Simulation summary

We ran a collision-limit estimate on PBE0-D3(BJ) on the gas-phase reaction InMe2(GeH3) → InMe2 + GeH3 (remark: not checked against measurements) and found that its log10 of the upper limit to the high-pressure-limit rate constant (s⁻¹) at 200 °C is -10.6, its log10 of the upper limit to the high-pressure-limit rate constant (s⁻¹) at 300 °C is -5.8 and its log10 of the upper limit to the high-pressure-limit rate constant (s⁻¹) at 400 °C is -2.4. When HfO<sub>2</sub>:(Lu,Ta) in the polar Pca2₁ phase, on 12.5% and 12.5% of cation sites respectively (zero pressure, one Hf<sub>24</sub>Lu<sub>4</sub>Ta<sub>4</sub>O<sub>64</sub> SQS) is calculated with HSE06 on r2SCAN+rVV10 geometries (remark: not checked against measurements), the calculated E<sub>g</sub> (counting any defect levels) is 5.22 eV. When a W<sub>i</sub> center in C (space group Fd-3m, no. 227) (Δμ<sub>i</sub> = 0 for all elements, relative to the elemental phases) is calculated with rev-vdW-DF2 with HSE06 band edges (remark: a lower state may be missing; not converged with the cell's size; not checked against measurements), the E<sub>form</sub> (E<sub>F</sub> at midgap) is 20.41 eV and the most stable charge state with the Fermi level at midgap is 0.00 e. When the band of the O-H stretch of weakly hydrogen-bonded OH bonded to Si (one mode per cell) at the reacting site before the step O-H* + Hf(NEtMe)4 → O-Hf(NEtMe)3* + HNEtMe on SiO<sub>2</sub>(101) (α-cristobalite, 4.9 single silanols/nm²) (1.6 nm² supercell) is calculated with r2SCAN+rVV10, the average bond length for the stretching mode is 0.968 Å, the bond-projected interatomic force constant in Cartesian coordinates is 47.1 eV/Å² and the length of the H···O hydrogen bond is 2.30 Å. When a C<sub>i</sub> center in HfO<sub>4</sub>Si (space group I4<sub>1</sub>/amd, no. 141) is calculated with HSE06 hybrid DFT (remark: a lower state may be missing; the host's gap may be too narrow; this method missed its lab check), the transition level ε(−/2−) measured from the VBM is 4.73 eV and the transition level ε(−/2−) measured down from the CBM is 2.48 eV. When Pd<sub>5</sub>Ti<sub>3</sub> (space group P4/mmm, no. 123) (geometry optimized at the r²SCAN level) is calculated with PBEsol + Boltzmann transport with a constant relaxation time (remark: the same calculation in r2SCAN missed its lab check on Hall coefficients for a constant mean free path; the lattice has imaginary phonons at 295 K in one or more functionals; the mean Hall coefficient's sign depends on the scattering that is assumed; so anisotropic that a polycrystal's value can lie far from the mean), the 295 K ordinary Hall coeff. (low field, B along a, − for electrons, + for holes) is -3.04 ×10⁻¹⁰ m³/C, the low-field ordinary Hall coeff. (295 K, B ∥ c, n-type negative) is 0.837 ×10⁻¹⁰ m³/C and the orientationally averaged weak-field ordinary Hall coefficient at 295 K is -1.75 ×10⁻¹⁰ m³/C. We ran ωB97M-V/SMD//B3LYP-D4 on the wet-etch step in which aqueous HF and H<sub>3</sub>O⁺ together break the Si-N bond of SiH<sub>2</sub>(NH<sub>2</sub>)-NHSiH<sub>3</sub> (a cluster representing high-hydrogen-content nitride or polysilazane) (reactants plus 3 explicit H2O, preformed etchant complex conc. 1 M, associative mechanism) (remark: this method missed its lab check; no saddle was found, so a constrained structure stands in for it) and found that its G(TS1) − G(separated reactants) for Si–O formation at 25 °C is -10.3 kJ mol⁻¹ and its free energy of TS5 (Si-N bond breaking) at 25 °C with respect to the separated reactants is -71.8 kJ mol⁻¹. We ran LAK on r2SCAN geometries on an O atom (bonded to 1 In and 3 Zn; 3.19 Å from the defect) at interstitial H (charge -1; as a hydroxyl; nearest metals In at 2.6 Å, Zn at 2.7 Å, In at 2.8 Å, Zn at 2.8 Å and Zn at 2.9 Å) in a-InZnO (In:Zn = 1:2) (remark: such values missed their lab check; a learned potential made the glass; metals trap two of the electrons, and in HSE06 such forms are almost never as stable as charge +1; includes a lasting rearrangement of the glass) and found that its ¹⁷O quadrupole coupling C_Q (eQV_zz/h) is -2.23 MHz. We ran ωB97X-D3(BJ) on gaseous Ru(OH)2F4 (remark: spin-contaminated) and found that its dipole moment is 3.05 D. We ran r2SCAN+rVV10 on vacancy-compensated Ca-doped Pca2₁ HfO<sub>2</sub>, Ca on 3.12% of cation sites and vacancies on 1.56% of O sites (biaxially strained (+1%) (111) film, single Hf<sub>31</sub>CaO<sub>63</sub> SQS, coherent polarization reversal by exchange of the polar and nonpolar spacer layers) and found that its average anion displacement during polarization switching, measured against the cations is 0.530 Å and its effective charge of an anion over its travel is -1.95 e. When the reaction O-Mg(C5H5)* + H2O → O-Mg(OH)* + CpH (co-reactant's ligand exchange; following O-H* + MgCp2 → O-Mg(C5H5)* + CpH; the grafted Mg is bonded to one O and two OH of the surface) on hydroxylated MgO(111) bearing 13.1 bridging OH groups per nm² (surface cell area 0.91 nm²) is calculated with RPBE//r2SCAN+rVV10 (remark: r2SCAN+rVV10 missed its lab check on barriers; a lower path may exist), the activation barrier relative to the adsorbed state is 0.73 eV, the apparent activation energy (TS relative to the separated reactants) is 0.53 eV, the reverse barrier from the adsorbed products is 0.29 eV and the overall energy barrier including desorption (largest rise from any state to a later one) is 0.73 eV. When gaseous B(NMe3) (name: (trimethylamine)boron) is calculated with ωB97M-V//ωB97X-D3(BJ), the GS spin multiplicity is 2. We ran CCSD(T)//ωB97X-D3(BJ) on H-atom loss on electron ionization of gaseous BHBr (products: BBr⁺ + H + 2 e⁻) (remark: not checked against measurements) and found that its thermochemical threshold at 0 K is 12.38 eV. We ran DD-RSH-CAM on a Fe<sub>i</sub> center in 4H-CSi (remark: a lower state may be missing; this method missed its lab check on levels) and found that its emission FWHM at room temperature for electron capture in charge state +2 is 0.46 eV. When initially bare (110)-oriented rutile SnO<sub>2</sub> after a surface uptake of 3.1 × 10¹⁴ HCl/cm² (surface unit cell of 1.29 nm²) is calculated with r2SCAN+rVV10 (remark: sensitive to the slab's thickness), the mean Bader charge before modification of surface O bonded to 1 H of the added atoms is -1.22 e, the mean Bader charge of surface O bonded to 1 added H, after modification is -1.26 e, the d<sub>bb</sub>(O–Sn), mean over intact back bonds, before modification, surface O bonded to 1 added H is 1.978 Å and the post-modification average O–Sn back-bond distance (unbroken bonds) at surface O sites with 1 added H is 2.106 Å. We ran PBE0-D3(BJ)/SMD//B3LYP-D4 on the aqueous reaction Si(NH<sub>2</sub>)(OH)<sub>2</sub>-NH<sub>2</sub> + F⁻ (Si–N cleavage, SiN_x cluster model) (1 M etchant, 3 more waters treated explicitly, associative channel) (remark: this method missed its lab check; in ωB97M-V/SMD it lies below a neighboring minimum, so is no barrier from that side) and found that its ΔG(separated reactants → H-transfer TS3) at 25 °C is 27.6 kJ mol⁻¹.